Computed values

compound & space group & system & theory & remark & result \\
\hline
Sc,Nb-codoped polar orthorhombic HfO₂ (Pca2₁) with 3.12% Sc and 3.12% Nb on the cation sites & - & stress-free, Hf₃₀ScNbO₆₄ SQS supercell, one configuration & r2SCAN & not checked against measurements & arithmetic mean of the Voigt and Reuss bulk moduli 217 GPa; G_VRH 117 GPa \\
bare Cu(111) & - & reaction HfCp(NMe2)3 → C11H22HfN3* + H* (by C-H scission; HfCp(NMe2)3 = (cyclopentadienyl)tris(dimethylamido)hafnium) at a full inhibitor layer of 1,2,4-triazole (bound by triazole → C2H2N3* + ½ H2; 5.4 per nm²), less one molecule per cell,, 1.48 nm² cell, gas at 10 Pa & transition-state theory on rev-vdW-DF2//r2SCAN+rVV10 & not checked against measurements; the inhibitors move aside, over an unknown barrier; with estimated vibrations & Arrhenius activation energy Ea with the adsorbed state as initial state, T = 250 °C 0.77 eV; decadic logarithm of the rate coefficient in s⁻¹ for reaction out of the adsorbed state at 250 °C 5.7; log10 kr (reverse reaction, kr in s⁻¹) at 250 °C 5.4; log10 of the reactive sticking probability at 250 °C -2.5 \\
amorphous TiO2 with 4.1 OH per nm² & - & reaction O-H* + HfCl4 → O-HfCl3* + HCl at a full inhibitor layer of bis(dimethylamino)dimethylsilane (bound by SiMe2(NMe2)2 + H* → SiC4H12N* + C2H7N; 2.0 per nm²), less one molecule per cell,, 1.46 nm² cell & optB88-vdW//r2SCAN+rVV10 & not checked against measurements; from a constrained structure, not a true saddle; one patch of a glass that a learned potential made & saddle-point energy relative to the isolated reactants -1.41 eV; activation barrier from the adsorbed state 0.40 eV; ΔETS, inhibited minus uninhibited surface, each at its best site -0.03 eV \\
clean (110) surface of tungsten & - & full inhibitor layer of aniline (bound by aniline → C6H6N* + ½ H2), surface cell area 1.48 nm², 2.0 molecules nm⁻² & r2SCAN+rVV10 & the full layer's count is a toss-up & mean N-W bond length to the surface 2.21 Å; mean C-W bond length to the surface 2.40 Å; mean Bader charge of the largest adsorbed fragment of a molecule -1.72 e; change in cell dipole moment relative to the uninhibited surface, positive with the positive end outward 1.44 e Å \\
OH/H-terminated Si(100)-(2×1) (one of each per dimer, all OH on the same side of the dimer row) & - & O atom (in Cl2MoO2; bonded to Mo, and to Si of the surface) of reacted MoO2Cl2 (inserted into a surface Si-Si bond), surface concentration Γ = 0.85 nm⁻² & r2SCAN ΔSCF on r2SCAN+rVV10 geometries & not checked against measurements; other products may be lower & O 1s XPS shift due to initial-state effects, relative to Mo-bound O in MoO₂Cl₂ vapor -0.56 eV \\
TiCl₄ adsorbed on TiN(111) with a full monolayer of NH at the next N lattice sites & - & 1.08 intact molecules per nm² & vdW-DF2 & not checked against measurements; an idealized termination & E_ads (negative for stable adsorption) -1.00 eV \\
F_i in a-In-Ga-Zn-O (In:Ga:Zn = 2:3:1) & - & site of a twofold-coordinated fluoride anion at charge -1, F–Ga and F–In distances of 2.08 and 2.12 Å respectively, Fermi energy at the conduction band edge, with respect to ½F₂ & DD-PBE0 & a learned potential made the glass; not checked against measurements; one site in one model & defect formation energy E^f[X^q] for q = -1 -3.98 eV \\
O_i in a-In-Ga-Zn-O (In:Ga:Zn = 3:2:1) & - & at a site where it rests at charge 0 as a peroxide ion, with O bonded to Ga at 1.91 Å, In at 2.16 Å, and O bonded to Zn at 1.98 Å, Ga at 2.01 Å & HSE06 (relaxed in HSE06) & a learned potential made the glass; not checked against measurements, and a related check on crystals missed; one site in one model & (−/0) defect level below the bottom of the conduction band 0.40 eV; (2−/−) defect level below the bottom of the conduction band 1.42 eV; (2−/0) defect level above the top of the valence band 1.61 eV; acceptor ionization energy (−/0) 2.13 eV; (2−/−) defect level above the top of the valence band 1.10 eV \\
aqueous conversion of [Cd(C2H2N3)(H2O)5]⁺ (octahedral, singlet, ligand bound by 1 ring N) to [Cd(C2H3N3)(OH)(H2O)3]⁺ (trigonal bipyramidal, singlet, ligand bound by 1 ring N, protonated at ring N) & - & balanced by liquid water; ligand, in any protonation state: 1,2,4-triazole & r2SCAN-D4/SMD//B3LYP-D4 with no outer waters & not checked against measurements & standard Gibbs energy change at 25 °C 18.1 kJ/mol \\
freestanding ZrO₂ membrane with (011) faces and 8 cation layers, derived from the monoclinic P21/c polymorph & - & bare slab, in-plane cell relaxed, areas from the unrelaxed cell & r2SCAN+rVV10 & the same calculation in HSE06 missed its lab check; the k-mesh can miss a band edge & IP (bulk VBM, average of both sides) 6.46 eV \\
low-density amorphous InGaZnO₄ (4.75 g/cm³) & - & In atom (bonded to 5 O at 2.06 to 2.25 Å), quenched structure 3, no defects & r2SCAN with semicore states & such values missed their lab check, which had only other elements; a learned potential made the glass & ¹¹⁵In quadrupole coupling C_Q (eQV_zz/h) 343 MHz \\
amorphous mixed oxide of indium, gallium and zinc in the atomic proportions 3:1:1 & - & O atom (bonded to 3 In and 1 Zn; 2.80 Å from the defect) at interstitial H (charge -1; as H on metal; nearest metals In at 1.8 Å, In at 2.2 Å, Ga at 2.9 Å, In at 3.0 Å and Zn at 3.7 Å) & LAK on r2SCAN geometries & such values missed their lab check; a learned potential made the glass; usually not the lowest form at this charge; includes a lasting rearrangement of the glass; the sign means little, as η is near 1 & ¹⁷O quadrupole coupling C_Q (eQV_zz/h) -2.02 MHz \\
aqueous conversion of [MnF3(H2O)3] (octahedral, quintet) to [MnF3(H2O)2] (square pyramidal, quintet) & - & liquid water as the balancing species & LC-ωPBE-D3(BJ)/SMD//B3LYP-D4 with no outer waters & not checked against measurements & standard Gibbs energy change at 25 °C 4.0 kJ/mol \\
3R-MoS₂ & R3m & Sb_Mo & r2SCAN+rVV10 with HSE06 band edges & this method missed its lab check & maximum stable charge state 0.00 e; lower end of the stable charge-state range -1 e \\
Pca2_1 HfO₂ (100) slab in vacuum (6 cation layers) & - & in-plane variable-cell relaxation, area A taken as cut, bare surfaces, polar axis ∥ [001] & one-shot HSE06 on r2SCAN+rVV10 orbitals and geometries & not checked against measurements & energy of the parent bulk crystal relative to the bulk monoclinic (P21/c) phase 71.9 meV per cation \\
(10-14) twin boundary in WC-type WC & - & - & r2SCAN & not checked against measurements & grain boundary energy per unit area 3.278 J m-2; excess volume per unit interface area 0.12 Å \\
pristine hexagonal La₂O₃(0001) & - & reaction La* + CH3OH(g) → La(OCH3)* + H* (on O) at a top La atom (originally bonded to 6 O), in-plane supercell area: 1.20 nm2 & ωB97M-V//r2SCAN+rVV10 & not checked against measurements & ΔE of ligand uptake -1.02 eV \\
gas-phase dissociation Me-amd → CH3NCNCH3 + CH3 & - & parent molecule: the neutral radical of the N,N'-dimethylacetamidinato ligand & CCSD(T)//ωB97X-D3(BJ) & not checked against measurements & BDE at 0 K 1.11 eV \\
Al₂Sc & Fd3̄m & Alᵢ, Al-Al dumbbell on the Al site, approximately along ⟨01-1⟩ & RPBE + dilute-defect thermodynamics with r2SCAN vibrations & not checked against measurements & log10 ceq (per lattice site) at 400 °C, stoichiometric composition -24.4; lg cd at thermal equilibrium, 400 °C, +0.2 at.% Al off stoichiometry, cd per lattice site -22.2; lg cd at thermal equilibrium, 400 °C, +0.2 at.% Sc off stoichiometry, cd per lattice site -26.6 \\
gas-phase reaction MnI(CO)5 → Mn(CO)5 + I & - & - & a collision-limit estimate on CCSD(T)//PBE0-D3(BJ) & not checked against measurements; a large T1 diagnostic & log10 k∞ (s⁻¹), upper bound, 200 °C -8.6; log10 k∞ (s⁻¹), upper bound, 300 °C -4.1; log10 k∞ (s⁻¹), upper bound, 400 °C -1.0 \\
zinc-blende ZnTe & - & Wᵢ & r2SCAN+rVV10 with HSE06 band edges & a lower state may be missing & zero-phonon line for hole capture in charge state 0 1.37 eV; relaxation energy for hole capture in charge state 0 0.20 eV; mean phonon energy Eph for capture of a hole by the 0 charge state 17 meV; Huang–Rhys factor S (lower bound, hole capture, q = 0) 12.2; classical activation energy for non-radiative capture of a hole by the defect with charge 0 1.65 eV; FWHM at 300 K of the luminescence from hole capture by a centre of charge 0 0.25 eV \\
isolated neutral Re–Au diatomic system & - & lowest-energy state found, separate α and β spatial orbitals & scalar-relativistic r2SCAN & - & total spin squared ⟨S²⟩ at an interatomic distance of 0.45 Å 0.00; total spin squared ⟨S²⟩ at an interatomic distance of 0.5 Å 2.01; total spin squared ⟨S²⟩ at an interatomic distance of 0.6 Å 2.01; total spin squared ⟨S²⟩ at an interatomic distance of 0.7 Å 6.01; total spin squared ⟨S²⟩ at an interatomic distance of 0.8 Å 6.01; total spin squared ⟨S²⟩ at an interatomic distance of 0.9 Å 6.01 \\
the gas-phase dissociative electron attachment e⁻ + TaF5(AsH3) → TaF4(AsH3) + F⁻ & - & - & ωB97M-V//ωB97X-D3(BJ) & not checked against measurements & minimum energy thermochemically required for the reaction at 0 K 2.79 eV \\
alpha-quartz SiO2 & P3221 & interstitial N, charge -1, atom: O with 1 N at 1.46 Å and 1 Si at 1.83 Å, part of the defect & r2SCAN ΔSCF & such values missed their lab check & EB(O 1s) − EB(O 1s, perfect crystal) -2.17 eV; initial-state O 1s binding-energy shift with respect to the pristine crystal -1.57 eV; screening contribution to the O 1s binding-energy shift with respect to the pristine crystal -0.60 eV \\